First-principles data

RbNaBa2Cl6 in Fm-3m; DFT (PBEsol); formation energy -1.9 eV per atom
Cs4Cr3Br2Cl10 in Cm; DFT (r2SCAN); formation energy -1.8 eV per atom
Cs2HgPdF6 in I4/mmm; DFT (r2SCAN); formation energy -2.2 eV per atom
Ba6MgSnO2 in Fm-3m; r2SCAN+rVV10; formation energy -1.4 eV per atom